Computed values

| Formula | System | Functional | Remark | Ground-state defect charge q for εF at the valence-band maximum of In2O3 (bixbyite) [e] | Thermodynamically stable charge state q at EF = Ec of bixbyite In2O3 [e] |
|---|---|---|---|---|---|
| V_O + 2H near the interface of a-Al2O3 on bixbyite In2O3(001) | 2.4 Å deep in bixbyite-phase In2O3, relative to interface 1 | HSE | one site in one model; shallow levels aren't counted; the passivant doesn't stay bonded at the defect; a nearby site is lower; a lower state of another sort isn't counted; its depth differs with its charge | 4 | 2 |